Within GGA-PBEsol, Ni3S (Cmcm) (on the lattice of Pd3S) is found to have an average distance from each atom to its closest neighbor of 2.240 Å and a mean bond length between the Ni site and its 2 nearest neighbours of 2.282 Å.

ZnHg3STe3 (No. 160) was studied in HSE06 hybrid DFT, where its average volume per atom equals 31 Å³ per atom.

Within r2SCAN+rVV10, AlGaN2 (Pmc21) (remark: doubtful: it includes the strain energy of another functional's geometry) is found to have a ΔE_mix vs. P63mc AlN and P63mc GaN of 3.127 meV per atom.

In4PAsSb2 (Pmm2) (at 1.5 GPa) was studied in r2SCAN meta-GGA, where its first-shell In bond distance (max.) equals 2.777 Å and its change in cell volume equals -2.679 %.

Rh2CaGeP (No. 107) was studied in PET-OMAD-S (machine-learned potential), where its ΔH_f equals -1.0 eV atom⁻¹.

strontium nickelate (SrNiO3) (No. 186) was studied in LDA (VWN), where its calculated E_g (direct) equals 1.393 eV.

ScAgSeTe (R-3m) was studied in HSE06 hybrid DFT, where its calculated E_g (direct) equals 2.127 eV and its reciprocal of the direction-averaged inverse hole effective mass equals 0.691 m₀.

Sn3GeO4 (No. 6) was studied in HSE06 hybrid DFT, where its calculated E_g (direct) equals 2.690 eV.